Calculated properties

Q: What does r2SCAN+D3(BJ) give for Ta2NbAsSb2 (Amm2)?
A: The E_f is -0.28 eV atom⁻¹.

Task: estimate the HSE06 hybrid DFT result for MgCd2Zn3Se6 (P3m1).
Answer: E_f -0.90 eV atom⁻¹

Q: What does GAM give for GaBP2 (Cm)?
A: The E_f is -0.05 eV atom⁻¹.

Task: estimate the DFT (PBEsol) result for Y₈Ru₂CoNi (P422).
Answer: E_f -0.22 eV atom⁻¹